{"formula": "NiSnS", "sg": "Pca21", "xc": "r2SCAN", "mean atomic volume [Å³ per atom]": 17.0}
{"formula": "AlZn6Ba12", "sg": "Im-3", "xc": "r2SCAN", "mean atomic volume [Å³ per atom]": 42.4}
{"formula": "Ag2NiCl6", "sg": "Pnnm", "xc": "r2SCAN+U", "mean atomic volume [Å³ per atom]": 22.6}
{"formula": "Ni9Al2Sn", "sg": "P4/mmm", "xc": "r2SCAN", "mean atomic volume [Å³ per atom]": 11.5}